DFT results

Within PBEsol, Co2Lu2Cl (P63/mmc) is found to have a heat of formation of -0.77 eV atom⁻¹.
Within AFQMC on cohesion (with the RPA's size correction), Ba2Rb2O3 (C2/m) is found to have a cohesive energy from auxiliary-field quantum Monte Carlo of 3.95 eV atom⁻¹ and a relative correlation contribution to the cohesive energy of 46.2 %.